First-principles data

Compound & Space group & Functional & Result \\
\hline
lanthanum copper phosphide (LaCu$_{4}$P$_{2}$) & R$\bar{3}$m & DFT (r2SCAN) & mean Bader charge on lanthanum atoms 1.52 e; mean Bader charge on copper atoms 0.13 e; mean Bader charge on phosphorus atoms -1.02 e \\
MgIn6WO12 & P-1 & r²SCAN+U & mean Bader charge on magnesium atoms 1.75 e; mean Bader charge on indium atoms 1.95 e; mean Bader charge on tungsten atoms 2.50 e; mean Bader charge on oxygen atoms -1.33 e \\
magnesium scandium sulfide (Mg$_{3}$ScS$_{4}$) & I4/mmm & DFT (r2SCAN) & mean Bader charge on magnesium atoms 1.71 e; mean Bader charge on scandium atoms 1.63 e; mean Bader charge on sulfur atoms -1.69 e \\
LaSc$_{2}$Ga$_{6}$ intermetallic & P6/mmm & DFT (r2SCAN) & mean Bader charge on lanthanum atoms 1.38 e; mean Bader charge on scandium atoms 1.54 e; mean Bader charge on gallium atoms -0.74 e \\